DFT results

* LiHf$_2$VF$_{11}$ (C2/m, no. 12): DFT-HSE06 calculated band gap 3.9 eV